Computed values

r²SCAN run on Cr5PbSe8 in C2/m finished: magnitude of the spin contribution to the chromium magnetic moment in the presence of SOC = 2.95 μB, net spin magnetic moment including spin–orbit interaction = 15.29 μB per formula unit